Calculated properties

[r2SCAN+rVV10] bare Mo(110), surface Mo atom (bonded to 10 Mo, and to Si of the adsorbate; level with the adsorbate-free surface's top heavy atom; one of 2 alike) beside intact adsorbed SiF2, coverage 0.89 per nm²: shortest Mo-Mo bond distance = 2.69 angstrom, d_max(Mo–Mo) = 3.18 angstrom, surface–adsorbate Mo–Si bond length = 2.45 angstrom